DFT results

[strained cells' levels (r2SCAN, without spin-orbit coupling)] CuHgZnGaTe4 (space group I-4), temperature: 900, bands: hse06, carriers: holes, doping: 19: holes' deformation potential = 2.4 eV